Simulation summary

| Formula | Space group | Theory | Volume of the MLFF-optimized structure without DFT optimization [Å³/atom] | Formation energy from a machine-learning potential on its own relaxed structure without DFT relaxation [eV/atom] | MLP-predicted formation energy with respect to competing phases for a structure relaxed by the MLP only, without DFT [meV/atom] |
|---|---|---|---|---|---|
| YB₃S₆ | P3̄1c | a learned potential, on a structure that the potential relaxed and DFT didn't | 25.53 | -0.894 | 100 |
| Fe2Co3Ge | P63/mmc | a learned potential, on a structure that the potential relaxed and DFT didn't | 12.00 | 0.003 | 180 |